First-principles data

Crystal & Case & Method & Remark & Result \\
\hline
the reaction C2H2* → CHC* + H* on Ni/Si-terminated NiSi(010) (axes b < a < c) & - & harmonic transition-state theory on rev-vdW-DF2 & this method missed its lab check on barriers & decadic logarithm of the forward rate coefficient in s⁻¹ at 200 °C -0.6; decadic logarithm of the forward rate coefficient in s⁻¹ at 300 °C 1.9; decadic logarithm of the forward rate coefficient in s⁻¹ at 400 °C 3.6; log10 of the backward rate constant in site⁻¹ s⁻¹ at 300 °C and unit coverages 6.3; log10 of the reaction probability per incident gas molecule at 300 °C 0.0 \\
F on O's site in amorphous Ga2O3 & at an O site originally bonded to Ga at 1.81 Å, Ga at 1.87 Å, Ga at 1.92 Å, Fermi level at the conduction band minimum, against ½F2 and ½O2 & HISS & a learned potential made the glass; not checked against measurements; one site in one model & formation energy in charge state +1 0.96 eV \\
amorphous InGaZnO4 & O atom (bonded to 1 In, 1 Ga and 1 Zn; 2.44 Å from the defect) at an O vacancy (charge 0; the missing O was bonded to 2 Ga and 1 Zn; nearest metals Ga at 1.4 Å, Ga at 1.5 Å, Zn at 2.8 Å, In at 2.9 Å and In at 3.4 Å) & r2SCAN & not checked against measurements; a learned potential made the glass; includes a lasting rearrangement of the glass; with the core hole its sign may differ & O 1s XPS binding energy shift (initial-state approximation) referenced to the mean of all O sites in the defect-free film -0.28 eV; change in the atom's initial-state O 1s binding energy on introducing the defect -0.39 eV \\
β-silicon nitride & N self-interstitial, net spin 1 μB at charge +2 and 0 μB at charge +1 & HISS & such values missed their lab check & Eem for electron capture at q = +2 (vertical, if radiative) 4.61 eV; vertical excitation energy from the VBM to the defect level, initial charge state +2 2.01 eV \\